Calculated properties

Compound  Symmetry  System  Theory  Result
tetragonal ordered Sr0.2Ca0.8Ag  P4/mmm, no. 123  (001) plane strained biaxially by +1%, remaining dimensions unchanged  r2SCAN  avg. NN distance rNN 3.224 angstrom; shortest Sr–X distance (X in the first shell) 3.411 angstrom; d_max from Sr to its first coordination shell 3.816 angstrom
anti-CdCl2-type diyttrium carbide  -  (10-10) plane strained biaxially by +1.5%, remaining dimensions unchanged  r2SCAN  avg. NN distance rNN 2.489 angstrom; shortest C–X distance (X in the first shell) 2.489 angstrom; d_max from C to its first coordination shell 2.508 angstrom
Mn2Mo3Pt2Ni3  P4/mmm  +2% biaxial strain in the (110) plane, other dimensions held  PBEsol  avg. NN distance rNN 2.618 angstrom; shortest Mo–X distance (X in the first shell) 2.633 angstrom; d_max from Mo to its first coordination shell 2.802 angstrom
triclinic CoMn2VO6  P1, no. 1  at the lattice parameters of CoMn2NbO6  PBEsol  avg. NN distance rNN 1.886 angstrom; ⟨d⟩ from the V site to its 6 NNs 1.962 angstrom